Calculated properties

Compound & Space group & System & Theory & Remark & Lowest principal component of the activation elastic dipole tensor, transition state minus the orientation average of the ground state (positive if the crystal expands) [eV] & ΔP2 (ΔP1 ≤ ΔP2 ≤ ΔP3), principal values of the saddle-point elastic dipole minus the orientation-averaged ground-state dipole, positive = expansive [eV] & max. principal value of the migration dipole tensor, transition state minus orientational average of the ground state (> 0 for expansion) [eV] \\
\hline
fluorite-type CoSi2 & Fm-3m & Ti migration by the vacancy mechanism, path: the lowest for long-range travel, on Co's site, paired with a vacancy of Co & RPBE & not checked against measurements & -0.1 & 9.4 & 12.7 \\